DFT results

1. monoclinic C2H2O4 (#14), 2 GPa: DD-PBE0 calculated smallest valence-to-conduction band gap at the same k-point 7.295 eV
2. Cs2TlCl3 (Immm): LDA calculated smallest valence-to-conduction band gap at the same k-point 3.892 eV
3. monoclinic O4SbY (#14): HSE06 calculated smallest valence-to-conduction band gap at the same k-point 4.054 eV
4. rhombohedral NaOSY (#166), keeping the YAgOS lattice: r2SCAN calculated smallest valence-to-conduction band gap at the same k-point 3.556 eV
5. monoclinic OS5SrTa2 (#8), uniaxially strained by -1% along [001]: HSE06 calculated smallest valence-to-conduction band gap at the same k-point 2.158 eV
6. rhombohedral BeMg2Te5Zn2 (#160): r2SCAN calculated smallest valence-to-conduction band gap at the same k-point 2.170 eV
7. tetragonal Mg2N2Zn (#139): vdW-DF-cx calculated smallest valence-to-conduction band gap at the same k-point 0.475 eV
8. rhombohedral Cd2HfO6Sn (#146), -3% isotropic strain within the (0001) plane: optB88-vdW calculated smallest valence-to-conduction band gap at the same k-point 2.197 eV
9. trigonal AlPSi (#156): PBEsol+D3(BJ) calculated smallest valence-to-conduction band gap at the same k-point 1.921 eV
10. InAl4Sb5 (I-4): HSE06 calculated smallest valence-to-conduction band gap at the same k-point 1.802 eV
11. full-Heusler AuBa2Sb, +1.5% isotropic strain within the (001) plane: r2SCAN calculated smallest valence-to-conduction band gap at the same k-point 1.241 eV
12. tetragonal AlAs5Ga2La2 (#119), keeping the In2Ga2AlAs5 lattice: HISS calculated smallest valence-to-conduction band gap at the same k-point 0.999 eV
13. triclinic Al2BaSe6Si (#1): SCAN calculated smallest valence-to-conduction band gap at the same k-point 2.990 eV
14. monoclinic ordered Sc0.5Al0.25Ga0.25N (#12), -1.2% isotropic strain within the (001) plane: mBEEF calculated smallest valence-to-conduction band gap at the same k-point 2.226 eV
15. monoclinic AsB4NP2 (#8): HSE06 calculated smallest valence-to-conduction band gap at the same k-point 1.652 eV, directionally averaged hole effective mass (harmonic mean) 0.272 m0
16. YInW2O8 (P-3m1): HSE12s calculated smallest valence-to-conduction band gap at the same k-point 5.206 eV